DFT results

Crystal, Symmetry, System, Functional, Remark, Result
O3W, No. 14, "substitutional palladium impurity at the tungsten site (Pd(W)), with the pure elements as reservoirs", r2SCAN with HSE06 band edges, not checked against measurements, defect formation enthalpy with the Fermi energy at midgap 10.45 eV; lowest-formation-energy charge state at midgap -2 e
reactant adduct in the vapor-phase ligand-exchange step GeH(CH3)3 + Al(CH3)3 → Ge(CH3)4 + AlH(CH3)2, -, singlet, PW6B95-D3(BJ)//ωB97X-D3(BJ), not checked against measurements, H − H(separated reactants) at 298 K -32.2 kJ mol⁻¹
"initially bare Ge(100), with buckled dimers (p(2×2)), then modified (added HF: 0.8 per nm²)", -, "recoil ejection of H from the surface, kick along the outward normal to the H atom, which has 1 H-Ge bond to the surface and lies 0.14 Å below the highest atom, 1.28 nm² cell at 0 K", r2SCAN, this method missed its lab check on differences between elements' cohesive energies, ΔE for removal of neutral H to infinity (all atoms frozen) 3.13 eV
atomic F adsorbed on Al-terminated γ-TiAl(110) precovered with 17.5 Al per nm², -, 1.37 nm² cell, optB88-vdW//rev-vdW-DF2, the same calculation in rev-vdW-DF2 missed its lab check on clean surfaces, binding energy to the surface (negative if bound) -5.65 eV; adsorption energy difference from the bare surface (positive if weaker) -0.28 eV
"amorphous multicomponent oxide with In, Ga and Zn cations in a mole ratio of 1:4:1", -, "Ga atom (bonded to 4 O; to 5 O without the defect; 2.58 Å from the defect) at an O vacancy (charge 0; the missing O was bonded to 3 Ga; nearest metals Ga at 1.5 Å, Ga at 1.6 Å, Ga at 2.6 Å, Ga at 3.5 Å and Zn at 3.5 Å)", HSE06 on r2SCAN geometries, such values missed their lab check; a learned potential made the glass, ⁷¹Ga C_Q 40.6 MHz
gas-phase ligand exchange Ru(acac)2(CO)2 + AlCl3 → Ru(acac)Cl(CO)2 + Al(acac)Cl2, -, acac: acetylacetonate, ωB97M-V//ωB97X-D3(BJ), not checked against measurements, H(TS) − ΣH(isolated starting reactants) at 298 K for step 2 of 2 on the singlet path -132.0 kJ mol⁻¹
the reaction AlH3(N(CH3)3)* → AlH2(N(CH3)3)* + H* on Al/Ir-terminated IrAl(110) precovered with 3.9 Al per nm², -, 1.02 nm² cell, harmonic transition-state theory on r2SCAN+rVV10//rev-vdW-DF2, "the same calculation in rev-vdW-DF2 missed its lab check on clean surfaces' barriers; the barrier may be far too high, as the path may not begin at the reactant's lowest pose; the saddle has no imaginary mode on a rigid slab; an earlier saddle may be higher; may be too fast, as any rise to the separated fragments isn't counted", log10 of the fraction of gas-phase collisions with the surface that lead to reaction at 300 °C 0.0
Si2ON2, Cmc21, Ge on Si's site, DD-RSH-CAM, a charge may not be stable; the carriers may be the host's own; the host's gap may be too wide, (−2/−4) CTL below the CBM 0.14 eV
amorphous In-Ga oxide (In:Ga = 1:5), -, "H atom (neighbours Ga at 1.67 Å (which has 4 O), Ga at 1.85 Å (4 O); nearest O at 2.60 and 2.62 Å; H at 2.13 Å) at an O vacancy holding two H (charge 0; as two H on metals; the missing O was bonded to 3 Ga; nearest metals Ga at 1.9 Å, Ga at 1.9 Å, Ga at 2.1 Å, Ga at 3.1 Å and Ga at 3.6 Å)", HSE06 on r2SCAN geometries, "such values missed their lab check, which had only other elements; a learned potential made the glass", ²H quadrupolar coupling constant (C_Q) 0.070 MHz; quadrupole asymmetry parameter η 0.27
AlCTi2, No. 194, V_Al–F complex, PBEsol on rescaled r2SCAN geometries, not checked against measurements, log10 of the vacancy-to-host-atom ratio at which half of the fluorine is trapped at 100 °C -23.0; log10 of the vacancy-to-host-atom ratio at which half of the fluorine is trapped at 400 °C -12.9; log10 of the vacancy-to-host-atom ratio at which half of the fluorine is trapped at 800 °C -8.2
Al vacancy near the pseudomorphic Al0.25Ga0.75N/GaN(0001) interface, -, "1.0 Å into the Al0.25Ga0.75N from interface 2, the N face, (000-1), of GaN against Al0.25Ga0.75N, at a site bonded to 4 N", r2SCAN, one site in one model; a metastable level in HSE06; a broken-symmetry spin state; the same calculation in HSE06 missed its lab check, (+1/0) charge transition level above the VBM of GaN 0.01 eV
TiI4 on the fully Si–H terminated Si(111) surface, -, "coverage 0.87 per nm², intact", HSE06-D3//r2SCAN+rVV10, not checked against measurements, ΔE_ads (negative means binding) -0.76 eV
Al2Cu, No. 140, "random substitution of aluminum by tantalum, 11.9 per 100 lattice sites, or 18% of the Al sites, atoms at rest, averaged over directions", LDA + Kubo-Greenwood on PBEsol geometries, -, residual (zero-temperature) resistivity 116 μΩ·cm; residual resistivity per unit defect concentration 9.7 μΩ cm per % of sites
corundum (Al2O3), -, "nitrogen–copper defect pair (N(O)–Cu(i)), charge -1, spin 1/2, about C1 symmetry, nucleus: Cu with 1 N at 1.93 Å, 3 O at 2.01 to 2.29 Å and 2 Al at 2.12 to 2.25 Å, part of the defect, 2.12 Å from the atom with the most spin", DD-PBE0 on HSE06 geometries, transition-metal guests' couplings missed their lab check; this charge is never the stable one, ⁶³Cu isotropic hyperfine constant 2581 MHz; dipolar ⁶³Cu hyperfine coupling A_dip (A∥ = A_iso + 2A_dip) 77.2 MHz
TaSi2, P6222, "Cd migration by the vacancy mechanism, on Si's site, paired with a vacancy of Si, rich limits set by the pure elements or spontaneous vacancies, ignoring other compounds", optB86b-vdW on r2SCAN geometries, the same calculation in r2SCAN missed its lab check; diffusion in real samples may be far faster, Q with thermal equilibrium vacancies (Ta-rich limit) 2.09 eV; Q with thermal equilibrium vacancies (Si-rich limit) 2.77 eV
wurtzite AlN with 8.33% Mg and 8.33% Ti on the cation sublattice, -, "(0001) film at -2% biaxial strain, one quasi-random Al40Mg4Ti4N48 cell, uniform polarization reversal through the layered hexagonal structure", LDA, not checked against measurements, "switching barrier Eb 446.1 meV per formula unit; reaction energy of polarization switching, E_final − E_initial, without dopant rearrangement 5.6 meV per formula unit; ½ΔP on switching, c-axis component 140.7 μC/cm2"
GaInO4Zn, No. 10, "tin–vacancy defect pair (Sn(Ga)–V(Zn)), with its cations ordered, net spin 1 μB at charge +2 and 0 μB at charge +1", r2SCAN, one charge is never the lowest (negative U); this method missed its lab check, (+2/+1) CTL above the VBM 0.07 eV; (+2/+1) CTL below the CBM 1.72 eV
HfO4Zr, No. 7, "magnesium–silicon defect pair (Mg(Hf)–Si(Hf)), polar orthorhombic phase, Hf and Zr in alternate (001) planes, charge -2, C1 symmetry, local vibrational mode: the 3rd highest of 3, mostly of atoms other than the defect's Si", RPBE at r2SCAN's lattice, "its lab check passed, but had no case like this", mode frequency (harmonic) 826 1/cm
"amorphous multicomponent oxide with In, Ga and Zn cations in a mole ratio of 2:3:1", -, "O atom (neighbours Ga at 1.95 Å (which has 5 O), In at 2.17 Å (4 O), In at 2.26 Å (5 O), In at 2.34 Å (6 O); 2.74 Å from the defect) at an O vacancy holding one H (charge 0; as H on metal; the missing O was bonded to 2 In and 2 Ga; nearest metals Ga at 2.0 Å, In at 2.1 Å, Ga at 2.2 Å, In at 2.2 Å and Zn at 3.4 Å)", LAK on r2SCAN geometries, not checked against measurements; a learned potential made the glass; it may ionize in a larger cell; this form is never the stable one in HSE06, oxygen-17 isotropic hyperfine coupling (HFC) -64.3 MHz; ¹⁷O hyperfine coupling Axx (smallest-magnitude principal value) -53.3 MHz; intermediate-magnitude principal component of the oxygen-17 hyperfine interaction -53.6 MHz; largest-magnitude principal value of the ¹⁷O hyperfine tensor -86.0 MHz
free-standing (110)-cut membrane of rutile-structured SnO2 (P42/mnm) comprising 4 cationic layers, -, "2×1 cell, with 1 × (O replaced by 2 Cl) on each face per 43 Å² cell", r2SCAN+rVV10, not checked against measurements, mean cation–chlorine bond length for 1-fold coordinated surface chlorine 2.34 Å; mean net atomic charge from Bader analysis for surface chlorine bound to 1 cation -0.57 e; average bond length of 2-fold coordinated surface Cl 2.51 Å; mean Bader charge of 2-coordinate chlorine at the surface -0.56 e; average bond length of 2-fold coordinated surface O 1.96 Å; mean Bader charge of 2-coordinate oxygen at the surface -1.18 e
a Si vacancy near the interface of SiO2 on Si0.75Ge0.25(001) strained to Si, -, "2.2 Å into the Si0.75Ge0.25 from interface 1, at a site bonded to 1 Ge + 3 Si, Fermi level at the VBM of Si0.75Ge0.25, against Si", HISS, one site in one model; includes a wider rearrangement of the stack; the carrier is trapped on other atoms nearby; its rebonding leaves an atom further out short of a bond; not converged with the cell's size; not checked against measurements, E_f (q = -1) 3.34 eV
amorphous SiO2 with 4.1 OH per nm², -, "band of the Si-O stretch of O bonded to Hf and Si (mixed with the motion of the slab's own bonds; the lower in wavenumber of 2 such; one mode per cell) at the reacting site before the step O-H* + (O)2Hf(C5H5)(NMe2)* → (O)3Hf(C5H5)* + HNMe2 (earlier: HfCp(NMe2)3 binds at O-H and loses NMe2 as HNMe2, then the grafted group loses NMe2 as HNMe2 to another O-H), 1.5 nm² cell", PBEsol, "not checked against measurements; one small patch, and a learned potential made the glass", absolute IR intensity A per cell (E-field perpendicular to the surface) 1.3 km/mol
beta-Ga2O3, No. 12, "calcium–germanium defect pair (Ca(Ga)–Ge(Ga)), charge +1, spin 1/2, on the Ga site with 4 O at a mean 1.84 Å and the Ga site with 6 O at a mean 2.00 Å, about C1 symmetry, nucleus: Ge with 4 O at 1.73 to 1.77 Å, part of the defect, 4.85 Å from the atom with the most spin", DD-PBE0 on HSE06 geometries, -, ⁷³Ge quadrupolar coupling constant -29.3 MHz; net unpaired spin inside the atomic Voronoi polyhedron 0.000 electrons
the reaction MoOCl4* → MoCl4* + O* on Mo(321) precovered with 7.2 Cl per nm², -, 1.11 nm² cell, harmonic transition-state theory on r2SCAN+rVV10//rev-vdW-DF2, "the same calculation in rev-vdW-DF2 missed its lab check on clean surfaces' barriers; the layer rearranges into a higher form than its reference, and a lower one may exist; any barrier to entering the layer is left out; further bonds break past the saddle", "common logarithm of the reaction probability per surface collision from the gas phase at 300 °C, layer blocking not included 0.0"